tetragonal ZrRh<sub>3</sub>Al<sub>2</sub> [P4/mmm]; r2SCAN; mean Bader basin volume (Zr) 13.3 Å³; mean Bader basin volume (Rh) 21.3 Å³; mean Bader basin volume (Al) 5.3 Å³
triclinic Li<sub>6</sub>Be<sub>3</sub>(BO<sub>3</sub>)<sub>4</sub> [P-1]; HSE06; computed least direct gap 7.63 eV; computed band gap with spin-orbit coupling 7.46 eV
La3Pd2Zn4 [C2/m]; r2SCAN; interband ε2 (3 eV) 7.9; interband ε2 (5 eV) 5.4
tetragonal Sc<sub>4</sub>Rh<sub>5</sub>Cu [P4/mmm]; r2SCAN; interband ε2 (3 eV) 11; interband ε2 (5 eV) 12